| Crystal | Symmetry | Case | Theory | Remark | Result |
|---|---|---|---|---|---|
| Cl substituting for Si at the Σ9 (221)[1-10] symmetric tilt grain boundary in fluorite CoSi2 | - | 2.36 solute atoms per nm² | r²SCAN | - | shortest Cl-Co distance 2.21 Å; shortest Cl-Si distance 2.28 Å; Bader charge of the Cl solute -0.69 e; expansion normal to the boundary, relative to the clean one 0.15 Å |
| CoAl | Pm-3m | Cl bound to the Al vacancy, Cl next to 8 Co and 1 Al | r²SCAN | run without spin, though r2SCAN would give the crystal moments | shortest Cl-Co distance 2.20 Å; shortest Cl-Al distance 2.48 Å; distance of Cl from the nearest ideal Al site (a vacated one) 0.49 Å |